r2SCAN gives an O atom (neighbours Zn at 1.97 Å (which has 5 O), Zn at 1.97 Å (4 O), Zn at 2.00 Å (4 O); H at 2.26 Å; 2.26 Å from the defect) with the most spin in its sphere at interstitial H (charge 0; as H on metal; nearest metals Zn at 1.8 Å, Zn at 1.9 Å, Zn at 2.9 Å, Zn at 2.9 Å and Ga at 3.2 Å) in a-In–Ga–Zn–O with cation ratio In:Ga:Zn = 1:1:4 (remark: a learned potential made the glass; this form is never the stable one in HSE06) an isotropic ¹⁷O hyperfine coupling of -66.0 MHz, a principal ¹⁷O hyperfine value (smallest in size) of -21.0 MHz, a principal ¹⁷O hyperfine value (middle in size) of -21.0 MHz and a principal ¹⁷O hyperfine value (largest in size) of -156 MHz.
transition-state theory with Eckart tunneling on r²SCAN-D4//ωB97X-D3(BJ) gives the gas-phase silylation TaCl5 + SiH4 → Ta(SiH3)Cl4 + HCl (remark: not checked against measurements) a log10 of the rate constant in cm³ molecule⁻¹ s⁻¹ (100 °C, high-pressure limit) of -32.2, a log10 of the rate constant in cm³ molecule⁻¹ s⁻¹ (200 °C, high-pressure limit) of -28.0, a log10 of the rate constant in cm³ molecule⁻¹ s⁻¹ (300 °C, high-pressure limit) of -25.2 and a log10 of the rate constant in cm³ molecule⁻¹ s⁻¹ (400 °C, high-pressure limit) of -23.2.
ωB97M-V/C-PCM//B3LYP-D4 with no outer waters and a literature proton hydration energy predicts that the aqueous equilibrium [In(H2PO4)(H2O)5]²⁺ ⇌ [In(HPO4)(H2O)5]⁺ + H⁺ (ligand, in any protonation state: phosphate) (remark: the same calculation in ωB97M-V/SMD missed its lab check) has a pKa at 25 °C of -2.9.
r²SCAN+rVV10 gives F-for-O substitution at the (100) 180° domain wall of tetragonal PbTiO$_3$ (under SrTiO$_3$ epitaxial constraint on a and b, charge state +1, defect at (0.5, 0.5, 0) in paraelectric-cell coordinates, wall area per defect 65 Å², wall advancing as a flat plane) (remark: not checked against measurements) a barrier for the same area of wall without the defect of 0.317 eV.